Simulation summary

According to r2SCAN, vacancy-compensated Li-doped Hf0.5Zr0.5O2 (monoclinic, P21/c) with 6.25% Li on cation sites and 4.69% vacancies on O sites (fully relaxed, single Hf15Zr15Li2O61 SQS) (remark: not checked against measurements) has an average high-frequency dielectric constant ε_∞ of 4.52.
At the r²SCAN+rVV10 level, the ligand transfer F* + HCOOH → HCOO* + HF, which hands HCOO to a top Si atom (originally bonded to 3 O and 1 F) on α-cristobalite SiO2(101), θ(F) = 4.9 nm⁻² (1.63 nm² surface cell) shows a new oxygen–silicon bond length in the product of 1.65 angstrom.